Relaxed structures from a DFT study of interstitial O near the interface of HfO2/SiO2 on Si0.75Ge0.25(001) strained to Si

They can include metastable forms and reference structures, such as a clean host or a free molecule. Learned potentials proposed many of the starting structures, and made any amorphous part.

A periodic cell (Ge22H4Hf33O131Si100, charge -2), relaxed in r2SCAN:
290
Lattice="10.8885 0 0 0 10.8885 0 1.0626 -0.3853 38.1647" pbc="T T T"
O 2.811 2.803 0.07
O 8.279 8.167 0.112
Si 4.022 3.894 0.237
Si 9.449 9.298 0.212
Si 1.573 1.777 0.345
Si 1.972 7.089 0.314
Si 4.037 9.419 0.288
Si 7.179 7.01 0.414
Si 7.477 1.834 0.511
Si 9.11 3.596 0.503
Ge 2.799 0.086 1.55
Si 0.212 8.167 1.505
Si 8.492 0.084 1.64
Si 5.646 2.808 1.611
Si 3.047 5.542 1.647
Ge 5.557 8.211 1.63
Ge 8.271 5.42 1.743
Ge 10.928 2.783 1.771
Si 4.263 1.411 2.939
Ge 1.525 4.25 3
Si 9.775 6.822 2.965
Si 1.484 9.554 2.974
Ge 6.986 9.654 2.967
Si 6.875 4.126 3.141
Si 4.305 6.844 3.119
Si 9.737 1.323 3.183
Ge 2.897 2.768 4.348
Ge 8.366 8.194 4.333
Si 5.574 0.08 4.362
Si 8.31 2.745 4.409
Si 0.164 5.544 4.429
Si 2.876 8.235 4.36
Si 0.228 -0.015 4.461
Si 5.613 5.515 4.508
Si 6.934 1.406 5.738
Si 1.527 6.892 5.745
Si 1.548 1.404 5.792
Si 4.22 4.143 5.772
Si 9.692 4.133 5.766
Si 6.999 6.879 5.81
Si 4.243 9.592 5.756
Si 9.705 9.551 5.761
Ge 8.312 0.037 7.105
Si 2.924 0.087 7.138
Ge 5.567 2.752 7.118
Si 11.055 2.769 7.127
Ge 2.864 5.515 7.137
Si 8.374 5.531 7.131
Si 5.609 8.233 7.136
Ge 11.025 8.181 7.148
Si 9.689 1.41 8.483
Si 1.493 4.144 8.525
Ge 6.949 4.189 8.484
Si 4.271 6.858 8.514
Ge 1.52 9.614 8.508
Si 6.957 9.575 8.533
Si 4.245 1.411 8.562
Si 9.684 6.834 8.58
Si 10.981 0.046 9.858
Si 5.638 0.07 9.89
Si 2.901 2.834 9.868
Ge 8.321 2.777 9.864
Si 5.581 5.514 9.899
Si 11.052 5.484 9.922
Ge 2.905 8.205 9.908
Si 8.314 8.22 9.9
Si 1.492 1.432 11.086
Si 6.95 6.847 11.244
Si 4.317 9.585 11.236
Si 6.94 1.456 11.292
Si 9.664 4.141 11.254
Si 4.255 4.173 11.322
Si 1.505 6.851 11.306
Si 9.647 9.587 11.301
Ge 2.88 0.117 12.443
Ge 11.011 2.682 12.521
Si 8.305 0.128 12.641
Si 5.605 2.793 12.713
Ge 8.293 5.493 12.66
Si 2.923 5.579 12.679
Ge 5.611 8.182 12.676
Si 11.024 8.218 12.655
Ge 1.511 4.109 13.867
Si 1.58 9.622 13.852
Si 9.727 1.339 14.047
Si 4.174 1.403 13.976
Si 6.946 4.129 14.141
Si 9.694 6.857 14.055
Ge 6.811 9.809 14.064
Si 4.199 6.932 14.175
Si 2.568 2.526 15.201
Si 10.865 5.232 15.205
Si 0.491 0.18 15.306
Si 8.674 2.985 15.303
Si 3.211 8.804 15.31
Si 4.919 10.531 15.317
Si 5.835 5.803 15.429
O 7.976 9.3 15.363
O 1.499 1.403 15.741
Si 8.347 7.785 15.741
O 9.761 4.132 15.796
O 6.996 6.882 15.813
H 0.735 5.841 16.321
O 3.106 3.249 16.559
H 5.306 0.052 16.697
O 8.185 2.191 16.653
O 11.18 10.244 16.73
O 2.468 8.664 16.804
O 5.194 5.399 16.883
O 8.955 7.815 17.248
Si 1.28 9.358 17.688
Si 2.686 3.298 18.117
O 6.568 3.55 18.108
Si 7.924 2.667 18.174
O 1.159 3.862 18.273
Si 5.387 4.638 18.283
O 10.209 5.802 18.293
O 11.275 8.22 18.42
Si 9.899 7.373 18.463
O 9.318 3.363 18.678
O 2.799 1.826 18.751
O 3.908 4.159 18.776
Si 10.611 4.354 18.882
O 1.973 10.239 18.86
O 7.499 1.442 19.121
O 5.974 5.565 19.48
Si 2.139 0.72 19.712
O 9.098 7.622 19.877
O 0.655 1.289 20.093
O 6.758 10.001 20.15
Si 7.613 0.484 20.409
O 10.818 4.562 20.462
O 9.219 0.22 20.571
Si 6.425 5.145 20.983
O 2.997 0.521 21.061
Si 10.46 0.996 21.232
O 7.874 4.487 21.24
Si 9.249 7.919 21.459
Hf 6.049 8.743 21.48
O 5.321 4.111 21.613
O 6.428 6.603 21.709
O 7.169 1.137 21.811
O 10.392 8.914 21.809
O 3.286 5.701 21.859
Hf 9.744 4.394 22.039
O 4.19 8.171 22.033
O 10.054 2.351 22.101
O 2.887 3.091 22.342
O 9.382 6.516 22.319
O 1.589 7.653 22.324
O 7.897 8.499 22.255
Si 3.927 4.308 22.38
O 11.107 0.235 22.511
Si 3.054 7.14 22.545
O 5.476 10.2 22.74
Hf 3.191 0.999 22.987
O 11.315 4.757 23.343
Hf 0.744 9.194 23.315
Hf 7.604 6.586 23.538
O 2.636 9.905 23.454
Hf 6.644 0.794 23.702
O 4.982 1.909 23.716
O 1.613 1.772 23.924
O 3.88 4.53 24.043
O 6.487 4.957 24.009
Hf 10.466 1.492 24.141
O 8.442 1.944 24.191
O 8.878 4.812 24.156
O 3.381 7.161 24.219
O 5.909 7.568 24.228
Hf 4.475 9.161 24.306
Hf 1.877 3.775 24.37
O 11.493 7.786 24.837
Hf 10.455 5.992 24.913
O 10.667 10.552 24.913
O 8.756 7.421 24.975
O 6.235 10.106 25.076
O 3.739 0.308 25.205
Hf 7.512 3.554 25.201
Hf 5.059 5.884 25.172
O 11.015 3.028 25.443
O 1.403 5.444 25.649
O 6.601 1.634 25.718
Hf 4.541 2.17 25.842
O 2.718 2.985 26.115
O 5.605 3.985 26.139
Hf 2.175 7.284 26.198
O 3.733 8.733 26.204
O 6.716 6.25 26.5
O 3.777 5.993 26.695
O 8.605 9.751 26.702
O 9.82 5.97 26.791
Hf 6.793 -0.265 26.942
O 1.464 0.743 27.034
Hf 8.311 7.575 26.963
O 1.294 9.089 27.044
Hf 10.525 10.382 26.971
O 8.014 3.733 27.087
Hf 3.047 10.454 27.061
O 9.934 1.419 27.213
Hf 0.952 2.681 27.342
O 4.732 0.871 27.516
O 6.524 8.773 27.74
Hf 6.521 4.895 28.068
O 9.99 7.935 28.188
O 1.956 6.876 28.252
O 7.284 1.108 28.375
O 10.399 3.886 28.383
Hf 8.886 2.466 28.549
O 2.236 3.776 28.513
O 4.894 3.701 28.68
Hf 3.404 5.44 28.682
O 8.041 6.151 28.723
Hf 9.972 5.83 28.916
O 5.24 6.382 29.028
O 2.776 9.698 29.037
O 10.628 10.311 29.056
Hf 0.851 8.489 29.15
Hf 5.594 1.866 29.342
O 0.927 1.842 29.528
O 7.302 3.446 29.569
Hf 5.772 8.314 29.559
O 5.415 10.467 29.826
O 3.729 1.488 30.052
O 11.071 6.92 30.288
Hf 2.358 2.949 30.378
O 9.283 1.862 30.452
O 7.388 8.192 30.541
O 2.899 5.104 30.566
Hf 3.61 10.346 30.684
Hf 10.901 0.469 30.761
O 9.535 4.647 30.906
O 4.403 8.456 31.063
O 0.926 9.342 31.064
O 5.847 2.492 31.4
Hf 7.922 3.224 31.557
O 1.952 0.84 31.769
O 1.048 3.665 31.829
Si 10.569 4.483 32.126
Si 7.709 8.386 32.111
O 3.496 3.36 32.243
O 7.066 4.915 32.23
Hf 11.162 7.85 32.312
O 2.384 7.196 32.434
O 9.168 7.82 32.375
O 9.877 0.077 32.454
O 7.461 9.932 32.49
Hf 2.504 5.165 32.634
Si 4.834 2.587 32.678
O 7.797 1.687 32.792
O 11.228 5.793 32.792
O 6.493 7.573 32.92
O 3.213 9.823 32.873
Si 8.402 0.232 33.097
O 4.266 1.101 33.05
O 4.716 5.926 33.104
Hf 4.048 7.935 33.128
Si 2.752 0.462 33.159
O 9.74 3.573 33.224
Si 6.366 5.918 33.249
O 5.435 3.314 34.009
O 11.182 8.72 34.094
O 1.918 0.773 34.469
O 2.432 5.183 34.595
O 8.247 0.057 34.719
O 7.175 5.82 34.661
Si 9.961 3.426 34.888
O 3.406 7.594 34.982
O 11.49 2.876 35.209
O 8.765 2.5 35.418
O 9.623 4.908 35.422
O 9.243 7.462 35.391
O 3.471 2.54 35.473
Si 5.097 2.798 35.541
Si 10.739 8.137 35.528
Si 1.941 1.956 35.592
Si 8.473 6.054 35.625
Si 2.424 6.438 35.615
Si 7.783 1.233 35.73
O 6.171 1.56 35.668
O 11.801 6.968 35.872
O 5.425 3.798 36.783
O 10.797 9.212 36.77
O 1.841 1.27 37.05
O 2.82 5.873 37.085
O 7.851 5.989 37.119
O 8.098 0.775 37.231
H 5.745 9.605 37.24
H 10.667 3.644 37.345
O 3.98 7.941 37.967

A periodic cell (Ge22H4Hf33O131Si100, charge +1, net moment 1 μB), relaxed in r2SCAN:
290
Lattice="10.8885 0 0 0 10.8885 0 1.0626 -0.3853 38.1647" pbc="T T T"
O 2.855 2.77 0.104
Si 4.061 3.869 0.208
O 8.328 8.137 0.152
Si 9.49 9.276 0.185
Si 1.604 1.754 0.317
Si 2.017 7.058 0.274
Si 4.093 9.393 0.257
Si 7.221 6.98 0.39
Si 7.518 1.804 0.466
Si 9.164 3.573 0.464
Ge 2.846 0.057 1.532
Si 0.267 8.145 1.485
Si 8.531 0.059 1.629
Si 5.697 2.781 1.597
Si 3.085 5.511 1.634
Ge 5.605 8.187 1.627
Ge 8.326 5.385 1.726
Ge 0.077 2.76 1.767
Si 4.314 1.378 2.913
Si 9.835 6.79 2.932
Ge 1.575 4.214 2.98
Si 1.537 9.523 2.955
Ge 7.038 9.619 2.954
Si 6.934 4.093 3.123
Si 4.351 6.811 3.098
Si 9.779 1.296 3.168
Ge 2.953 2.737 4.349
Ge 8.43 8.159 4.332
Si 5.629 0.048 4.368
Si 8.36 2.717 4.424
Si 0.215 5.508 4.429
Si 2.927 8.204 4.362
Si 0.277 -0.045 4.458
Si 5.67 5.476 4.502
Si 6.99 1.371 5.744
Si 1.584 6.853 5.739
Si 1.608 1.365 5.784
Si 4.28 4.106 5.767
Si 9.752 4.096 5.768
Si 7.073 6.829 5.797
Si 9.76 9.519 5.757
Si 4.302 9.552 5.753
Ge 8.371 0 7.13
Si 0.23 2.728 7.142
Ge 5.628 2.722 7.149
Si 5.695 8.199 7.135
Si 2.982 0.044 7.159
Ge 2.927 5.479 7.153
Si 8.428 5.471 7.165
Ge 11.084 8.146 7.164
Si 9.752 1.37 8.505
Si 1.563 4.094 8.526
Ge 7.019 4.122 8.537
Si 4.369 6.817 8.499
Ge 1.584 9.566 8.526
Si 4.307 1.37 8.581
Si 9.737 6.799 8.589
Si 7.023 9.535 8.551
Si 5.707 0.029 9.933
Si 11.037 -0.003 9.905
Si 2.961 2.792 9.899
Si 11.119 5.436 9.922
Si 5.655 5.477 9.949
Ge 3.03 8.182 9.901
Si 8.367 8.181 9.939
Ge 8.377 2.689 9.951
Si 1.556 1.389 11.114
Si 1.659 6.781 11.227
Si 9.713 4.122 11.266
Si 6.991 6.846 11.302
Si 9.697 9.533 11.347
Si 4.387 9.565 11.284
Si 7.022 1.326 11.404
Si 4.336 4.107 11.351
Ge 2.954 0.106 12.511
Ge 11.051 2.646 12.53
Si 11.212 8.158 12.532
Si 3.005 5.528 12.695
Ge 8.355 5.485 12.695
Si 8.325 -0.054 12.837
Si 5.684 2.729 12.764
Ge 5.671 8.201 12.782
Ge 1.593 4.038 13.843
Si 1.629 9.581 13.848
Si 9.97 6.77 13.914
Si 9.755 1.324 14.054
Si 4.269 1.356 14.067
Si 6.997 4.113 14.156
Si 4.222 6.918 14.209
Ge 6.918 9.591 14.416
O 9.394 7.87 14.994
Si 2.627 2.499 15.233
Si 10.98 5.153 15.214
Si 0.517 0.17 15.278
Si 8.71 2.971 15.334
Si 3.193 8.77 15.382
Si 4.95 10.47 15.432
Si 5.853 5.767 15.458
O 1.563 1.353 15.709
O 9.833 4.094 15.78
O 7.126 6.727 15.821
Si 8.06 8.05 15.887
H 0.809 5.807 16.327
O 3.006 3.331 16.569
O 8.162 2.203 16.663
O 11.122 10.264 16.68
H 5.217 0.014 16.833
O 2.367 8.633 16.823
O 5.141 5.437 16.883
O 8.583 8.175 17.421
Si 1.181 9.381 17.683
O 6.433 3.527 18.044
Si 2.545 3.416 18.124
Si 7.836 2.721 18.171
O 1.026 4.032 18.235
O 9.962 5.965 18.153
Si 5.301 4.656 18.289
O 11.082 8.312 18.384
Si 9.664 7.535 18.465
O 9.188 3.509 18.637
O 2.631 1.932 18.729
O 3.796 4.249 18.773
Si 10.452 4.545 18.811
O 1.9 10.293 18.806
O 7.458 1.494 19.125
O 5.948 5.567 19.459
Si 2.025 0.778 19.672
O 8.966 7.691 19.929
O 11.415 1.299 20.043
O 6.667 10.062 20.159
Si 7.519 0.546 20.427
O 10.674 4.784 20.381
O 9.113 0.257 20.631
O 2.901 0.576 21.007
Si 6.377 5.188 20.983
Si 10.377 1.042 21.231
O 7.821 4.531 21.252
Si 9.171 7.99 21.503
Hf 5.989 8.792 21.492
O 5.263 4.159 21.595
O 6.381 6.657 21.689
O 7.043 1.224 21.804
O 3.223 5.753 21.828
O 10.327 8.978 21.817
Hf 9.7 4.467 22.012
O 4.138 8.216 22.044
O 10.016 2.426 22.072
O 2.832 3.135 22.309
Si 3.864 4.361 22.349
O 9.322 6.581 22.344
O 1.533 7.71 22.31
O 7.823 8.569 22.303
O 11.064 0.298 22.498
Si 2.992 7.183 22.536
O 5.374 10.269 22.742
Hf 3.127 1.033 22.926
O 11.276 4.807 23.316
Hf 0.693 9.243 23.313
O 2.586 9.959 23.445
Hf 7.545 6.622 23.544
Hf 6.56 0.839 23.696
O 4.875 1.94 23.744
O 1.59 1.812 23.908
O 3.817 4.586 24.009
O 6.441 4.983 23.992
Hf 10.426 1.538 24.129
O 8.837 4.84 24.139
O 8.395 1.959 24.174
O 3.319 7.2 24.211
O 5.847 7.596 24.23
Hf 1.83 3.824 24.346
Hf 4.419 9.19 24.304
O 11.446 7.825 24.831
Hf 10.406 6.03 24.897
O 10.631 10.598 24.9
O 8.708 7.444 24.978
O 6.207 10.133 25.053
O 3.703 0.314 25.239
Hf 7.481 3.585 25.184
Hf 5.009 5.9 25.158
O 10.985 3.061 25.427
O 1.355 5.472 25.633
O 6.557 1.656 25.706
Hf 4.516 2.179 25.883
O 2.699 3.006 26.072
O 5.563 3.992 26.107
Hf 2.133 7.305 26.18
O 3.695 8.756 26.202
O 6.682 6.25 26.489
O 3.732 6.006 26.678
O 8.59 9.757 26.69
O 9.778 5.982 26.779
Hf 6.807 -0.261 26.917
O 1.442 0.763 27.022
Hf 8.279 7.571 26.963
O 1.261 9.106 27.039
Hf 10.507 10.409 26.956
O 7.976 3.737 27.076
Hf 3.005 10.459 27.078
O 9.909 1.44 27.195
Hf 0.923 2.702 27.323
O 4.671 0.884 27.525
O 6.481 8.799 27.72
Hf 6.49 4.898 28.059
O 1.92 6.886 28.241
O 9.953 7.928 28.197
O 7.249 1.115 28.352
O 10.372 3.894 28.369
Hf 8.859 2.477 28.54
O 2.222 3.777 28.49
O 4.883 3.658 28.634
Hf 3.36 5.458 28.661
O 8.006 6.15 28.717
Hf 9.94 5.836 28.913
O 5.205 6.375 29.012
O 2.753 9.697 29.036
O 10.602 10.32 29.039
Hf 0.815 8.495 29.142
Hf 5.58 1.863 29.36
O 0.908 1.85 29.518
O 7.28 3.448 29.568
Hf 5.752 8.311 29.55
O 5.392 10.46 29.82
O 3.715 1.485 30.068
O 11.05 6.919 30.286
O 9.257 1.86 30.44
Hf 2.344 2.949 30.362
O 7.371 8.186 30.529
O 2.887 5.098 30.55
Hf 10.883 0.473 30.747
Hf 3.591 10.341 30.682
O 9.52 4.644 30.902
O 4.39 8.447 31.056
O 0.902 9.344 31.051
O 5.839 2.478 31.401
Hf 7.912 3.22 31.552
O 1.932 0.836 31.77
O 1.041 3.667 31.818
Si 10.561 4.483 32.115
Si 7.694 8.389 32.097
O 3.488 3.361 32.236
O 7.06 4.908 32.233
Hf 11.145 7.845 32.29
O 9.867 0.075 32.444
O 2.375 7.192 32.425
O 9.153 7.829 32.378
O 7.442 9.937 32.469
Hf 2.495 5.164 32.613
Si 4.818 2.579 32.67
O 7.791 1.692 32.806
O 11.215 5.791 32.789
O 6.483 7.573 32.914
O 3.202 9.818 32.867
Si 8.391 0.227 33.077
O 4.248 1.102 33.062
O 4.709 5.922 33.104
Hf 4.041 7.931 33.111
Si 2.737 0.455 33.152
O 9.743 3.563 33.218
Si 6.358 5.92 33.241
O 5.432 3.303 34.002
O 11.198 8.698 34.09
O 1.916 0.761 34.475
O 2.417 5.165 34.584
O 8.248 0.037 34.706
O 7.173 5.822 34.658
Si 9.965 3.414 34.87
O 3.405 7.586 34.982
O 11.493 2.869 35.221
O 8.782 2.485 35.432
O 9.627 4.891 35.425
O 9.254 7.451 35.408
O 3.478 2.531 35.499
Si 5.105 2.782 35.521
Si 10.756 8.116 35.512
Si 1.945 1.952 35.578
Si 8.481 6.041 35.602
Si 2.428 6.422 35.59
Si 7.793 1.218 35.703
O 6.181 1.551 35.679
O 11.814 6.959 35.908
O 5.442 3.783 36.775
O 10.809 9.203 36.762
O 1.851 1.267 37.052
O 2.849 5.845 37.065
O 7.87 5.971 37.114
O 8.114 0.746 37.214
H 5.809 9.581 37.219
H 10.747 3.645 37.329
O 4.046 7.902 37.965

A periodic cell (Ge22H4Hf33O131Si100, charge -2), relaxed in r2SCAN:
290
Lattice="10.8885 0 0 0 10.8885 0 1.0626 -0.3853 38.1647" pbc="T T T"
O 2.823 2.822 0.065
O 8.289 8.191 0.098
Si 4.037 3.911 0.22
Si 9.464 9.318 0.187
Si 1.584 1.798 0.34
Si 1.985 7.108 0.297
Si 4.045 9.444 0.272
Si 7.191 7.032 0.396
Si 7.491 1.853 0.493
Si 9.127 3.629 0.482
Ge 2.816 0.112 1.547
Si 0.227 8.194 1.495
Si 8.508 0.105 1.629
Si 5.663 2.831 1.607
Si 3.062 5.564 1.636
Ge 5.572 8.24 1.616
Ge 8.291 5.451 1.732
Ge 0.054 2.818 1.761
Si 4.276 1.442 2.941
Ge 1.54 4.28 2.995
Si 9.787 6.859 2.965
Si 1.497 9.585 2.969
Ge 6.999 9.681 2.959
Si 6.896 4.158 3.131
Si 4.318 6.874 3.106
Si 9.748 1.359 3.17
Ge 8.379 8.236 4.346
Si 5.596 0.112 4.371
Ge 2.913 2.808 4.358
Si 8.326 2.781 4.423
Si 0.186 5.581 4.434
Si 2.892 8.268 4.366
Si 0.238 0.026 4.468
Si 5.632 5.545 4.511
Si 1.562 1.446 5.801
Si 6.952 1.444 5.754
Si 4.236 4.182 5.786
Si 9.71 4.172 5.774
Si 1.544 6.933 5.758
Si 7.013 6.915 5.819
Si 4.26 9.626 5.764
Si 9.715 9.6 5.775
Ge 8.332 0.086 7.143
Ge 5.593 2.8 7.148
Si 2.939 0.124 7.159
Si 11.072 2.814 7.16
Ge 2.885 5.562 7.164
Si 8.386 5.561 7.156
Ge 11.045 8.232 7.172
Si 5.627 8.279 7.168
Si 9.703 1.468 8.533
Ge 6.974 4.227 8.532
Ge 1.537 9.664 8.542
Si 4.261 1.453 8.581
Si 1.514 4.194 8.551
Si 4.283 6.909 8.553
Si 9.691 6.883 8.595
Si 6.977 9.622 8.567
Si 5.655 0.123 9.935
Si 10.997 0.093 9.915
Ge 8.333 2.823 9.947
Si 2.923 2.882 9.898
Si 8.327 8.261 9.943
Si 11.061 5.538 9.954
Si 5.614 5.568 9.95
Ge 2.92 8.267 9.957
Si 1.511 1.502 11.129
Si 9.678 4.22 11.316
Si 1.501 6.912 11.339
Si 6.95 6.928 11.316
Si 4.352 9.629 11.286
Si 9.637 9.642 11.347
Si 6.969 1.472 11.37
Si 4.28 4.215 11.353
Ge 2.925 0.189 12.469
Ge 11.039 2.764 12.578
Si 8.224 0.048 12.748
Si 2.938 5.634 12.686
Ge 8.324 5.599 12.742
Si 11.012 8.271 12.709
Si 5.635 2.848 12.771
Ge 5.685 8.323 12.786
Si 1.61 9.686 13.84
Ge 1.544 4.209 13.918
Si 4.256 1.398 14.035
Si 9.701 1.355 13.996
Si 6.973 4.216 14.202
Si 4.196 6.992 14.165
Si 9.678 6.981 14.192
Ge 7.121 9.541 14.417
Si 2.627 2.576 15.183
Si 0.498 0.264 15.258
Si 8.704 2.993 15.297
Si 10.869 5.305 15.294
Si 3.226 8.864 15.311
Si 5.053 10.482 15.321
Si 5.787 5.878 15.483
O 1.495 1.499 15.661
O 9.88 4.048 15.715
O 6.807 7.068 15.913
Si 8.36 7.581 16.117
H 0.733 5.827 16.454
O 3.143 3.255 16.57
H 5.209 0.052 16.736
O 8.231 2.217 16.662
O 11.182 10.367 16.678
O 2.424 8.716 16.764
O 5.123 5.379 16.898
O 9.038 6.347 17.043
O 8.725 8.601 17.342
Si 1.169 9.352 17.613
Si 2.673 3.284 18.111
O 6.566 3.543 18.091
Si 7.983 2.754 18.163
O 11.103 8.219 18.188
O 1.182 3.907 18.256
Si 5.367 4.602 18.277
Si 9.666 7.37 18.262
O 9.327 3.547 18.621
O 2.714 1.784 18.706
O 3.919 4.077 18.817
O 10.467 5.995 18.912
O 1.851 10.178 18.857
Si 10.684 4.432 18.971
O 7.628 1.531 19.158
O 5.944 5.537 19.48
Si 2.046 0.676 19.65
O 8.881 7.713 19.786
O 0.578 1.258 20.082
O 6.698 10.082 20.146
Si 7.596 0.535 20.407
O 10.933 4.176 20.558
O 9.16 0.163 20.695
O 2.925 0.494 21.009
Si 6.415 5.096 20.961
O 7.862 4.431 21.226
Si 10.434 0.952 21.254
Si 9.198 7.881 21.338
Hf 6.074 8.719 21.393
O 5.322 4.056 21.614
O 6.404 6.553 21.703
O 7.098 1.202 21.8
O 3.304 5.672 21.83
O 10.358 8.834 21.794
Hf 9.737 4.343 22.002
O 4.229 8.148 22.083
O 10.012 2.268 22.186
O 9.34 6.464 22.218
O 7.867 8.465 22.232
O 2.855 3.07 22.33
O 1.616 7.629 22.284
Si 3.92 4.27 22.352
O 11.155 0.189 22.502
Si 3.071 7.103 22.523
O 5.495 10.158 22.71
Hf 3.116 0.954 22.906
O 11.304 4.751 23.341
Hf 0.73 9.136 23.26
O 2.64 9.871 23.444
Hf 7.607 6.544 23.48
Hf 6.594 0.78 23.657
O 4.893 1.846 23.71
O 1.608 1.751 23.926
O 3.867 4.494 24.021
O 6.49 4.912 24
Hf 10.455 1.449 24.137
O 8.422 1.882 24.226
O 8.876 4.778 24.155
O 3.376 7.106 24.205
O 5.915 7.512 24.25
Hf 4.495 9.093 24.243
Hf 1.858 3.759 24.335
O 11.498 7.742 24.81
Hf 10.448 5.956 24.898
O 10.652 10.5 24.9
O 8.753 7.376 24.951
O 6.22 10.081 25.05
O 3.706 0.283 25.236
Hf 7.521 3.523 25.189
Hf 5.06 5.834 25.15
O 11.005 3 25.434
O 6.562 1.602 25.699
O 1.394 5.405 25.654
Hf 4.536 2.125 25.841
O 2.72 2.951 26.083
O 5.601 3.938 26.127
Hf 2.18 7.25 26.16
O 3.725 8.708 26.162
O 6.712 6.207 26.509
O 3.78 5.958 26.681
O 8.604 9.702 26.681
O 9.798 5.932 26.783
Hf 8.308 7.518 26.931
Hf 10.529 10.343 26.944
Hf 6.826 10.593 26.896
O 1.454 0.707 27.023
O 1.293 9.053 27.025
Hf 3.033 10.41 27.036
O 8.005 3.692 27.087
O 9.924 1.377 27.197
Hf 0.951 2.651 27.313
O 4.686 0.852 27.518
O 6.478 8.778 27.717
Hf 6.516 4.857 28.064
O 1.956 6.846 28.232
O 9.988 7.897 28.169
O 7.263 1.074 28.352
O 10.396 3.847 28.37
Hf 8.883 2.428 28.534
O 2.237 3.742 28.492
O 4.9 3.64 28.662
Hf 3.392 5.416 28.657
O 8.037 6.111 28.724
Hf 9.968 5.797 28.901
O 5.231 6.349 29.024
O 2.787 9.654 29.019
O 10.628 10.275 29.042
Hf 0.851 8.455 29.128
Hf 5.59 1.822 29.357
O 0.928 1.811 29.522
Hf 5.759 8.292 29.541
O 7.303 3.404 29.567
O 5.4 10.449 29.837
O 3.722 1.46 30.066
O 11.072 6.892 30.273
O 9.28 1.824 30.439
Hf 2.356 2.926 30.364
O 2.894 5.076 30.549
O 7.383 8.189 30.515
Hf 10.9 0.438 30.743
Hf 3.587 10.316 30.676
O 9.54 4.616 30.894
O 0.949 9.314 31.044
O 4.398 8.429 31.052
O 5.85 2.456 31.401
Hf 7.928 3.196 31.546
O 1.947 0.812 31.773
O 1.053 3.642 31.823
Si 10.575 4.461 32.114
Si 7.713 8.368 32.085
O 3.501 3.342 32.233
O 7.071 4.886 32.22
O 9.172 7.801 32.345
Hf 11.168 7.827 32.288
O 9.883 0.046 32.445
O 2.39 7.173 32.421
O 7.465 9.909 32.487
Hf 2.51 5.144 32.62
Si 4.833 2.563 32.674
O 7.809 1.664 32.788
O 11.232 5.773 32.779
O 6.5 7.549 32.893
O 3.217 9.802 32.871
Si 8.411 0.207 33.09
O 4.262 1.086 33.065
O 4.723 5.905 33.096
Hf 4.055 7.914 33.11
Si 2.751 0.44 33.159
O 9.746 3.556 33.215
Si 6.373 5.897 33.233
O 5.441 3.3 33.998
O 11.192 8.702 34.07
O 1.922 0.756 34.473
O 2.434 5.173 34.586
O 7.184 5.811 34.647
O 8.255 0.044 34.716
Si 9.967 3.418 34.876
O 3.413 7.585 34.968
O 11.496 2.867 35.201
O 8.77 2.494 35.408
O 9.63 4.902 35.409
O 9.252 7.458 35.374
O 3.477 2.534 35.47
Si 5.104 2.791 35.53
Si 10.75 8.132 35.507
Si 1.947 1.949 35.584
Si 8.482 6.051 35.608
Si 2.43 6.432 35.6
Si 7.791 1.227 35.717
O 6.178 1.553 35.665
O 11.809 6.965 35.867
O 10.808 9.219 36.743
O 5.437 3.801 36.766
O 1.847 1.278 37.051
O 2.835 5.882 37.075
O 7.865 5.998 37.106
O 8.111 0.783 37.223
H 5.749 9.633 37.223
H 10.683 3.671 37.323
O 3.99 7.963 37.953
